Calculated properties

At the r²SCAN level, Al2RuO5 (P-3m1, no. 164) (remark: the magnetic order is undecided) shows a maximum local magnetic moment of 1.22 Bohr magnetons, a net magnetization of 0.00 T, an absolute spin polarisation at the Fermi level of 0.00 % and a min(E_non-FM) − EFM of 0.0 meV per magnetic atom.